Formula & Space group & System & Method & HSE06 adsorption energy of COOH [eV] \\
\hline
CaAg$_{5}$Al$_{7}$ & No. 44 & (101) surface plane & the study of adsorption in HSE06 (starting from r2SCAN's structures) & -1.30 \\